Computed values

Compound & Symmetry & System & Theory & Remark & Result \\
\hline
bare Ru(0001) surface & - & C atom (in CO; bonded to O, and to 3 Ru of the surface) of reacted W(CO)6 (split into C5O5W (on Ru) and CO (on Ru)), coverage = 0.99/nm2 & r2SCAN on r2SCAN+rVV10 geometries & other products may be lower & ground-state q$_{Bader}$(C) 0.66 e; Bader charge of C with the core hole (hole charge included) -0.03 e; ΔN$_{Bader}$ of the adsorbate (core-hole state minus ground state, overestimates charge transfer) 1.15 \\
a Si dangling bond (backed by two Si and one O) near the interface of SiO2 on Si(001) & - & 1.2 Å into the Si from interface 1, total charge 0, reaction: Si• + H2O → Si-OH + H & r²SCAN & one path at one site in one model; the released atom ends up bonded, not free; an end point may not be fully relaxed; more than one step, with one saddle converged; the path dips below its start; not checked against measurements & forward reaction barrier 0.55 eV \\
fluorinated bixbyite In2O3(111), with 10.1 F per nm² & - & surface In atom (bonded to 4 F and 3 O; 2.1 Å below the surface's top heavy atom) & r2SCAN+rVV10 & one of several forms of this termination & minimum In–F bond length 2.10 Å; d$_{max}$(In–F) 2.24 Å; minimum In–O bond length 2.12 Å; d$_{max}$(In–O) 2.28 Å \\
the second intermediate in the aqueous cleavage of the Si-O bond of Si(OH)3-OAl(OH)2(H2O) (a cluster model of a silicate of Al) by water & - & 3 further explicit waters, in pure water, associative path; at this point: adduct & ωB97M-V/SMD//B3LYP-D4 & - & Wiberg bond index (WBI) for the Si-O bond to the departing group 0.35; intrinsic atomic orbital (IAO) charge on the Si center 1.88 e; net atomic charge of the leaving O from IAO population analysis -0.86 e \\
S–Ru pair (neutral atoms, isolated) & - & pair energy minus the sum of the isolated-atom energies, lowest state found & scalar-relativistic Hartree-Fock & not checked against measurements & two-body interaction energy at 0.6 Å separation 744.8 eV; two-body interaction energy at 0.7 Å separation 454.1 eV; two-body interaction energy at 0.8 Å separation 283.0 eV; two-body interaction energy at 0.9 Å separation 173.8 eV; two-body interaction energy at 1 Å separation 106.1 eV; two-body interaction energy at 1.1 Å separation 65.77 eV \\
fcc-Cu(111)/melt-quenched-W$_{2}$N/fcc-Cu(111) stack with a barrier of about 10 Å & - & lowest-energy of 3 small cells, bottom to top, close-packed rows parallel, twin-related leads & r²SCAN & a learned potential made the glass & average QTAIM (Bader) charge of the interlayer N atoms -1.53 e; average QTAIM (Bader) charge of the interlayer W atoms 0.81 e \\
α-Al2O3 & R-3c & F on O's site next to a vacancy of Al, charge -1, spin 1/2, about C1 symmetry, nucleus: F with 3 Al at 1.84 to 2.05 Å, part of the defect, 3.1 Å from the atom with the most spin & PBEsol on HSE06 geometries & - & net spin within the atom's Voronoi cell 0.000 electrons \\
elementary step SiCl$_{3}$F* + * → SiCl$_{3}$* + F* on tetragonal WSi$_{2}$(112) with Si termination & - & - & r2SCAN+rVV10//rev-vdW-DF2 & not checked against measurements & energy of reaction with all species adsorbed separately -1.39 eV \\
substitutional Ni on the W site in freestanding 2H-WS$_{2}$ monolayer & - & - & rev-vdW-DF2 & such values missed their lab check & (1-/2-) level relative to the valence band maximum 2.27 eV; (1-/2-) level's depth below the conduction band minimum -0.40 eV; vacuum-aligned ε(-1/-2) -3.66 eV \\
a-Si$_{3}$N$_{4}$ with 4.3 NH$_{2}$/nm² and 4.3 NH/nm² & - & reaction N-[C3H7Cl2Si]* + HfCl4 → N-HfCl3* + [C3H7Cl2Si]Cl at a full inhibitor layer of trichloro(propyl)silane (bound by Si(nPr)Cl3 + H* → SiC3H7Cl2* + HCl; 2.6 per nm²), less one molecule per cell,, cell footprint 1.16 nm² & rev-vdW-DF2//r2SCAN+rVV10 & not checked against measurements; its edge-sharing tetrahedra may be unusually reactive; one patch of a glass that a learned potential made; the slab has a lower form & reaction energy with the products still adsorbed, referenced to the separated reactants -0.09 eV; reaction energy from the separated reactants to the separated products 0.56 eV \\
benzaldehyde adsorbed on hydroxylated monoclinic ZrO2(-111), with 4.5 bridging OH per nm² & - & molecular adsorption, coverage 0.75 nm⁻² & r2SCAN+rVV10 & a bond of the surface opens & Bader charge on the adsorbate (net, positive for electron loss) -0.14 e; adsorption-induced vacuum level shift -0.12 eV \\
pristine Mo(110) & - & reaction Mo(CO)6 → Mo(CO)5* + CO* at a full inhibitor layer of HCOOH (bound by HCOOH → CHO2* + ½ H2; 7.2 per nm²), 1.54 nm² supercell, gas pressure 10 Pa & transition-state theory on optB88-vdW//r2SCAN+rVV10 & not checked against measurements; the inhibitors move aside, over an unknown barrier; with estimated vibrations & log10 of the net rate per site in s⁻¹ at 150 °C, ignoring competing reactions -35.9; log10 of the net rate per site in s⁻¹ at 250 °C, ignoring competing reactions -29.8; log10 of the net rate per site in s⁻¹ at 350 °C, ignoring competing reactions -25.5 \\
SiCl$_{2}$I$_{2}$* dissociation to SiCl$_{2}$I* + I* on Si-terminated RhSi(011), a MnP-type structure indexed with b < a < c & - & - & harmonic transition-state theory on r2SCAN+rVV10//rev-vdW-DF2 & the same calculation in rev-vdW-DF2 missed its lab check on barriers & lg(k$_{fwd}$/s⁻¹) at 200 °C 10.1; lg(k$_{fwd}$/s⁻¹) at 300 °C 10.6; lg(k$_{fwd}$/s⁻¹) at 400 °C 10.8; base-10 logarithm of the per-site reverse rate constant in s⁻¹ at 300 °C and unit coverages -3.0; common logarithm of the reaction probability per molecule striking the surface from the gas at 300 °C 0.0 \\
hydroxylated m-HfO$_{2}$($\bar{1}$11) surface (OH coverage: 2.3 nm⁻² terminal, 2.3 nm⁻² bridging) & - & band of the bend of OH bonded to two Hf (the lower in wavenumber of 2 such; one mode per cell) at the reacting site before the step OH* + CF3COOH → O2CCF3* + H2O, cell covering 1.3 square nanometres & PBEsol & not checked against measurements & infrared intensity I$_{⊥}$ (per cell, field perpendicular to the surface plane) 25 km/mol \\
attack of aqueous H$_{2}$SO$_{4}$ that severs the Zn–O bond of Zn(OH)(H$_{2}$O)$_{2}$–OZn(OH)(H$_{2}$O)$_{2}$ (a molecular model of indium, gallium, zinc or tin oxides such as IGZO or ITO) & - & 3 additional explicit water molecules, 1 M preassociated etchant, incoming ligand binds to the metal first & ωB97M-V/SMD//B3LYP-D4 & this method missed its lab check; includes the metal's uptake of water; the metal may hold too few waters; forms with a further bridge, which can be much lower, were left out & ΔG$_{RC}$ relative to isolated reactants (T = 25 °C) -110.9 kJ mol⁻¹; free energy of the Zn–O bond-forming transition state TS1 relative to the isolated reactants at 25 °C -103.5 kJ mol⁻¹; intermediate free energy referenced to the free reactants (bond not yet broken, entering group other than water bonded to the metal, 25 °C) -122.4 kJ mol⁻¹; Gibbs free energy of TS2 (Zn–O bond cleavage with H transfer) relative to the separated reactants at 25 °C -84.0 kJ mol⁻¹; ΔG(separated reactants → product complex) at 25 °C -96.1 kJ mol⁻¹ \\
amorphous phase of In-Ga-Zn-O with 2:1:1 cation stoichiometry & - & O atom (bonded to 3 In; 3.20 Å from the defect) at interstitial H (charge +1; as a hydroxyl; nearest metals In at 2.7 Å, In at 2.7 Å, In at 2.8 Å, In at 3.2 Å and Ga at 3.4 Å) & LAK on r2SCAN geometries & such values missed their lab check; a learned potential made the glass & electric quadrupole coupling constant C_Q of the O-17 nucleus 3.39 MHz \\
the gas-phase dissociative ionization e⁻ + PdOCl → PdCl⁺ + O + 2 e⁻ & - & - & ωB97M-V//ωB97X-D3(BJ) & not checked against measurements; unsure, as CCSD(T) disagrees & thermochemical threshold at 0 K 12.00 eV \\
oxygen vacancy defect in an amorphous SiO$_{2}$ capacitor with top and bottom TaN(001) electrodes and 4.0 more oxygen atoms per nm² & - & d = 2.0 Å from the electrode's outermost plane, interface 2, 1 Si + 1 Ta coordination, 8.0×10¹³ cm^-2 & HSE06 & one site in one model; only its sign was checked against measurements & Δφ$_{bn}$ (positive if EWF rises) 0.12 eV \\
pristine W(110) & - & reaction WOCl4 → WOCl* + Cl* + Cl* + Cl* (in which further bonds part too), 1.13 nm² supercell, gas pressure 10 Pa & transition-state theory on rev-vdW-DF2//r2SCAN+rVV10 & this method missed its lab check on sticking probabilities; an upper limit; no saddle was found & log10 of the reactive sticking probability at 250 °C 0.0 \\
gas-phase DEA pathway from Hf(NH$_{2}$)$_{4}$ to the fragment anion NH$_{2}$⁻ and its neutral counterpart Hf(NH$_{2}$)$_{3}$ & - & - & r2SCAN-D4//ωB97X-D3(BJ) & not checked against measurements & thermochemical threshold at 0 K 3.81 eV \\
initially clean GaN(10$\bar{1}$0) with 2.0 adsorbed HF molecules per nm² & - & simulation cell with a 0.99 nm² cross-section parallel to the surface & r2SCAN+rVV10 & - & number of broken back bonds per cell 0.0 \\
a free-standing (100) film of 6 cation layers cut from monoclinic (P21/c) Hf0.5Zr0.5O2 & - & Hf and Zr in alternate planes, with 2 HF taken up on each face per 27 Å² cell & HSE06 on r2SCAN+rVV10 geometries & not checked against measurements & γ$_{surf}$ (mean of both faces, relative to the crystal and free HF at 0 K) -0.7 J/m²; ΔE vs. bulk m-phase (P21/c) and free HF at 0 K -206.5 meV per cation; mean HF uptake energy per molecule, relative to the adsorbate-free film (negative if downhill) -2.088 eV \\
gas-phase reaction Al(NEtMe)3 → AlH(NEtMe)2 + MeN=CHMe & - & - & r2SCAN-D4//PBE0-D3(BJ) & not checked against measurements; the saddle lies below the separated products & enthalpy of activation, ΔH‡, at T = 298 K for one step 136.3 kJ mol⁻¹ \\
bare Cu(111) & - & ordered monolayer of the thiol C11H25NS (R-SH → RS* + ½ H2, R = 11-aminoundecyl), 5.21 molecules per nm², 2 per cell & r2SCAN+rVV10 on rev-vdW-DF2 geometries & not checked against measurements; without the metal adatoms that real thiolates bind & reaction energy per molecule relative to the uncoated surface and gas-phase molecules (negative = favorable) -2.34 eV \\
F$_{6}$Hg$_{3}$Nb & P$\bar{3}$1m & r2SCAN-relaxed structure & LAK & without dispersion, so weakly bound layers or chains may lie too far apart & ⟨v$_{F}$⟩ 16.2 ×10⁵ m/s \\
substitutional N at the O site in amorphous InGaZnO$_{4}$ quenched at 3 K/ps & - & O site with d(O–Ga) = 1.85 Å and d(O–Zn) = 2.03, 2.07, 2.09 Å in the defect-free cell, ε$_{F}$ at CBM, μ = ½E(N$_{2}$) and ½E(O$_{2}$) & HISS & a learned potential made the glass; not checked against measurements, and a related check on crystals missed; one site in one model & E^f (q = +1) 5.95 eV; E^f (q = -1) 3.34 eV \\
hydrolysis of the Si–N bond in the silicon nitride cluster model Si(OH)$_{2}$F-NHSiH$_{3}$ by water in aqueous solution & - & 3 additional explicit water molecules, pure water, associative mechanism & B3LYP-D4/C-PCM & this method missed its lab check; ωB97M-V's Si-N barriers are far below those from measured etch rates & free-energy increase ΔG at 25 °C between the two states identified by ωB97M-V as setting the barrier 59.5 kJ mol⁻¹ \\
amorphous phase of In-Ga-Zn-O with 5:1:3 cation stoichiometry & - & In atom (bonded to 5 O; 2.82 Å from the defect) at an O vacancy holding two H (charge +2; as one H on metal and a hydroxyl; the missing O was bonded to 3 In and 1 Ga; nearest metals Ga at 1.8 Å, In at 2.3 Å, In at 2.3 Å, In at 2.3 Å and In at 3.5 Å) & HSE06 on r2SCAN geometries & such values missed their lab check, which had only other elements; a learned potential made the glass & nuclear quadrupole interaction constant C_Q(¹¹⁵In) -271 MHz \\
the reaction Ti(NH3)Cl3* → TiCl3* + NH3* on N/Ti-terminated TiN(100) & - & - & rev-vdW-DF2 & this method puts whole depositions too far uphill & energy of reaction with all species adsorbed separately 0.31 eV \\
H added to a Ga vacancy near the interface of amorphous Al$_{2}$O$_{3}$ on amorphous InGa$_{3}$Zn$_{2}$O$_{8}$ & - & 2.2 Å into the a-InGa$_{3}$Zn$_{2}$O$_{8}$ from interface 1 & TASK & one site in one model; the glass itself may hold the carrier; the defect moves or rebonds away from this site; includes a wider rearrangement of the stack; the same calculation in HSE06 missed its lab check & thermodynamic transition level ε(0/-2) relative to the valence band maximum of amorphous InGa$_{3}$Zn$_{2}$O$_{8}$ 0.39 eV \\
AlCu$_{3}$ & Pmmn & Al-on-Cu antisite ($\mathrm{Al_{Cu}}$), mult. 2, site sym. mm2, cell with a < b & PBEsol + dilute-defect thermodynamics with r2SCAN vibrations & not checked against measurements & lg c$_{d}$ at thermal equilibrium, 400 °C, stoichiometric material, c$_{d}$ per lattice site -3.8; log10 c$_{eq}$ (per lattice site) at 400 °C, Al-rich by 0.2 at.% -3.3; log10 c$_{eq}$ (per lattice site) at 400 °C, Cu-rich by 0.2 at.% -4.4 \\
gaseous SnFBr⁺ & - & doublet, cation of: bromofluorotin & ωB97X-D3(BJ) & - & harmonic frequency ω_1 (of 3 modes, lowest first) 109 cm^-1; harmonic frequency ω_2 (of 3 modes, lowest first) 250 cm^-1; harmonic frequency ω_3 (of 3 modes, lowest first) 679 cm^-1 \\